First-principles data

Crystal; Case; Theory; Remark; Result
mono-Cl-terminated Si(100)-(2×1) (one Cl bonded to each dimer atom); "etch step (*O)2(*SiCl)SiCl + Cl(g) → (*O)2SiCl2 + *SiCl• (Cl• breaking the Si-Si dimer bond; O inserted in two of its back bonds), 1.18 nm² surface cell"; r²SCAN+rVV10; "this method missed its lab check on barriers; a lower path may exist; semilocal DFT tends to lower or remove radicals' barriers"; activation barrier (from the adsorbed state) 0.36 eV
(101)-oriented alpha-cristobalite SiO2 with a silanol number of 4.9 OH/nm2 (all single silanols); "reaction O-GaEt2* + N2O → O-GaEt(OEt)* + N2 (oxidant's insertion; following O-H* + GaEt3 → O-GaEt2* + C2H6; the grafted Ga is bonded to one O and one OH of the surface), 1.63 nm² supercell"; r²SCAN+rVV10; not checked against measurements; "activation barrier (from the adsorbed state) 1.85 eV; transition-state energy (relative to the separated reactants) 1.59 eV; reverse barrier (from the adsorbed products) 4.88 eV; overall barrier (largest rise from any state to a later one, desorption included) 1.85 eV"
H/Ge(110) surface, H-covered everywhere but the reaction site; reaction GeH3SiH3(g) → GeH2SiH3* + H* (dissociative adsorption) at two bonded surface atoms (bare Ge and bare Ge), 1.36 nm² surface cell; HSE06-D3(BJ)//r²SCAN+rVV10; r2SCAN+rVV10 missed its lab check on barriers; "activation barrier (from the adsorbed state) 0.70 eV; transition-state energy (relative to the separated reactants) 0.08 eV; reverse barrier 2.10 eV; overall barrier (largest rise from any state to a later one) 0.70 eV"
bare (-111) surface of monoclinic HfO2; "reaction HfCl3* → HfCl2* + Cl* (further dissociation; following HfCl4 → HfCl3* + Cl*; the grafted Hf is bonded to two O of the surface), 1.31 nm² surface cell"; RPBE//r²SCAN+rVV10; not checked against measurements; activation barrier (largest rise from a minimum to a saddle) 0.71 eV